Q: What does transition-state theory on rev-vdW-DF2//r²SCAN+rVV10 give for RuO4 adsorbed on a full inhibitor layer of pivalic acid (bound by tBuCOOH + OH* → C5H9O2* + H2O; 2.8 per nm²) on amorphous SiO2 surface with an OH density of 4.1 nm⁻² (supercell area 1.45 nm², p_gas = 10 Pa) (remark: not checked against measurements; one patch of a glass that a learned potential made; the slab has a lower form; with estimated vibrations)?
A: The log10 of the equilibrium fractional coverage by the intact molecule, ignoring reactions (250 °C) is -7.9.